Computed values

crystal	symmetry	system	theory	remark	result
InMg$_2$SbO$_6$	No. 146	+2% uniaxial strain along [0001]	HSE	-	theoretical band-gap energy 4.00 eV
Ir$_4$FeLa$_2$Ge$_3$	No. 115	-	HSE	not the ground state	ΔE$_f$ -0.84 eV/atom
TeO2Cl2	P4/mmm	-	rev-vdW-DF2	-	volume 23.1 A^3/atom
Al$_6$Si$_5$	No. 167	at 10 GPa	r²SCAN	-	hole eff. mass (directional harmonic avg.) 0.354 m_0
Hf2Ni2SiGe3	Amm2	-	mBEEF	-	density of states within about 0.2 eV of the Fermi energy 0.274 states/eV per atom
Hf2FeSi	I-4m2	-	r²SCAN	-	theoretical band-gap energy 0.00 eV
fcc Rn	-	-	rVV10	-	strong-absorption onset (α = 10 μm⁻¹) 5.259 eV; 589 nm reflectivity 8.659 %; index of refraction at 589 nm 1.834; extinction coefficient k at 589 nm 0.000; index of refraction at 193 nm 2.679; extinction coefficient k at 193 nm 0.554
C10H6Cl2CuI4N2	P-1	-	HSE06+D3(BJ)	-	highest spin magnetic moment among all atomic sites 0.653 μ_B
Pb$_2$RuCaO$_6$	No. 148	+4.5% uniaxial strain along [1-100]	PBEsol+DMFT	-	highest long-lived on-site d-electron moment in the paramagnetic (PM) phase 1.285 μ_B; maximum short-time (τ = 0) d-shell moment 2.046 μ_B
AlIn$_5$P$_4$As$_2$	No. 156	-	r²SCAN	-	hole eff. mass (directional harmonic avg.) 0.175 m_0
SnGaYSi	No. 123	+2% biaxial strain in the (110) plane	r2SCAN+D3(BJ)-ATM	-	density of states within about 0.2 eV of the Fermi energy 0.379 states/eV per atom; ΔE vs. the undeformed cell 7.349 meV/atom; average in-plane stress (tensile positive) 2.723 GPa
CuAgSeO$_4$	No. 82	-	MACE-MPA-0 (machine-learned potential)	doubtful: it relaxed to a cell whose proportions differ from the given one's by over 8%	lowest Γ-point phonon frequency excluding acoustic modes (imaginary reported as negative) -42.17 1/cm